First-principles data

bare Mo(110) versus 4H-SiC(0001), with one H on each top Si atom, initial uptake of MoO2Cl2 with no inhibitor, precursor at 10 Pa / transition-state theory on r2SCAN+rVV10 (no better than guessing on published processes) (remark: this method missed its lab check on sticking probabilities; first steps on ideal surfaces, not a film's selectivity; this approach missed its lab check on selectivity; uptake on Mo(110) may be too high) / log10 of the uptake rate on Mo(110) over that on H-terminated SiC (250 °C) 13.3